With r2SCAN+U, we obtain for V3CdO7 (#62) a mean Bader basin volume (Cd) of 14.4 Å³, a mean Bader basin volume (V) of 8.0 Å³ and a mean Bader basin volume (O) of 14.6 Å³.
With DFT-r2SCAN, we obtain for AuPd3 (#59) a states at the Fermi level of 1.13 per eV per atom.
With r2SCAN+U, we obtain for CrRb2CsF6 (#2) a mean Bader charge (Cs) of 0.92 e, a mean Bader charge (Rb) of 0.91 e, a mean Bader charge (Cr) of 2.05 e and a mean Bader charge (F) of -0.80 e.
With DFT-r2SCAN, we obtain for Cu4SbP10 (#160) a nearest neighbours (P–P) of 2.18 Å, a nearest neighbours (Cu–P) of 2.23 Å and a nearest neighbours (Cu–Sb) of 2.76 Å.